Simulation summary

Compound	Case	Method	Remark	Result
Ge on Ga's site with added H near the interface of Si3N4 on the polar faces of GaN	3.2 Å from the Si3N4/Ga-face GaN(0001) interface (interface 1), on the GaN side	hybrid DFT (HSE06)	one site in one model; the passivant doesn't stay bonded at the defect; its depth differs with its charge; this method missed its lab check	isotropic 69Ga hyperfine parameter at the most spin-polarized atom in charge state +1 2535.0 MHz
an O vacancy near the interface of SiO2 on the polar faces of Al0.25Ga0.75N	1.4 Å into the amorphous SiO2 from interface 1, the metal face, (0001), of Al0.25Ga0.75N against SiO2, at a site bonded to 1 Ga + 2 Si	hybrid DFT (HSE06)	one site in one model; this method missed its lab check	isotropic 69Ga hyperfine parameter at the most spin-polarized atom in charge state -1 3105.8 MHz